Computed values

formula, system, theory, remark, result
clean (110) facet of Cu, "reaction MoO2Cl2 → MoO2Cl* + Cl*, in-plane cell area 1.08 nm², pressure of the gas 10 Pa", transition-state theory on r2SCAN+rVV10, this method missed its lab check on sticking probabilities; a structure isn't fully relaxed; an upper limit; no saddle was found, "log10 of the net rate per site in s⁻¹, ignoring competing reactions (150 °C) 4.3; log10 of the net rate per site in s⁻¹, ignoring competing reactions (250 °C) 4.2; log10 of the net rate per site in s⁻¹, ignoring competing reactions (350 °C) 4.2; log10 of the net rate per site in s⁻¹, ignoring competing reactions (450 °C) 4.1"
bare amorphous HfO2 substrate, "reaction [C4H9S]* + Ru(tmm)(CO)3 → [C4H9S]Ru(tmm)(CO)2* + CO (Ru(tmm)(CO)3 = tricarbonyl(trimethylenemethane)ruthenium) at a full inhibitor layer of butanethiol (bound by BuSH → C4H9S* + H*; 0.8 per nm²), in-plane cell area 1.19 nm², pressure of the gas 10 Pa", transition-state theory on r2SCAN+rVV10, not checked against measurements; an unconfirmed saddle; one patch of a glass that a learned potential made; with estimated vibrations, "log10 of the net rate per site in s⁻¹, ignoring competing reactions (150 °C) -8.5; log10 of the net rate per site in s⁻¹, ignoring competing reactions (250 °C) -6.4; log10 of the net rate per site in s⁻¹, ignoring competing reactions (350 °C) -5.3"
bare TiN(100), "reaction C3H7O* + H2 → iPrOH + H* at a full inhibitor layer of isopropanol (bound by iPrOH → C3H7O* + ½ H2; 5.0 per nm²), 1.78 nm² cell, gas at 10 Pa", transition-state theory on optB88-vdW//r2SCAN+rVV10, r2SCAN+rVV10 missed its lab check on layers' densities and losses; the reference surface relaxed to a lower form, "log10 of the net rate per site in s⁻¹, ignoring competing reactions (150 °C) -13.1; log10 of the net rate per site in s⁻¹, ignoring competing reactions (250 °C) -9.0; log10 of the net rate per site in s⁻¹, ignoring competing reactions (350 °C) -6.4; log10 of the net rate per site in s⁻¹, ignoring competing reactions (450 °C) -4.5"
clean (110) facet of W, "reaction AlMe3 → AlMe2* + Me* (AlMe3 = trimethylaluminium) at a full inhibitor layer of aniline (bound by aniline → C6H6N* + ½ H2; 2.7 per nm²), less one molecule per cell,, in-plane cell area 1.48 nm², pressure of the gas 10 Pa", transition-state theory on optB88-vdW//r2SCAN+rVV10, "not checked against measurements; the product can fall back, so it assumes a further step that takes 1 s; with estimated vibrations", "log10 of the net rate per site in s⁻¹, ignoring competing reactions (150 °C) 1.3; log10 of the net rate per site in s⁻¹, ignoring competing reactions (250 °C) 1.1; log10 of the net rate per site in s⁻¹, ignoring competing reactions (350 °C) 0.0"
OH-terminated amorphous SiO2 (4.1 OH nm⁻²), "reaction O-H* + Ru(tmm)(CO)3 → O-Ru(CO)3(tmm·H)* (Ru(tmm)(CO)3 = tricarbonyl(trimethylenemethane)ruthenium) at a full inhibitor layer of benzoic acid (bound by PhCOOH + OH* → C7H5O2* + H2O; 3.4 per nm²), in-plane cell area 1.45 nm², pressure of the gas 10 Pa", transition-state theory on rev-vdW-DF2//r2SCAN+rVV10, "not checked against measurements; from a constrained structure, not a true saddle; one patch of a glass that a learned potential made; other bonds change too; the final products' energy is unknown; the slab has a lower form; with estimated vibrations", "log10 of the net rate per site in s⁻¹, ignoring competing reactions (150 °C) -34.6; log10 of the net rate per site in s⁻¹, ignoring competing reactions (250 °C) -28.3; log10 of the net rate per site in s⁻¹, ignoring competing reactions (350 °C) -24.0"
clean (0001) facet of Ru, "reaction Si(OH)(OtBu)3 → C12H27O4Si* + H* (by O-H scission; Si(OH)(OtBu)3 = tris(tert-butoxy)(hydroxy)silane) at a full inhibitor layer of aniline (bound by aniline → C6H6N* + ½ H2; 1.9 per nm²), in-plane cell area 1.57 nm², pressure of the gas 10 Pa", transition-state theory on r2SCAN+rVV10, not checked against measurements; assumes that the H is carried off; with estimated vibrations, "log10 of the net rate per site in s⁻¹, ignoring competing reactions (150 °C) 4.2; log10 of the net rate per site in s⁻¹, ignoring competing reactions (250 °C) 4.1; log10 of the net rate per site in s⁻¹, ignoring competing reactions (350 °C) 4.1"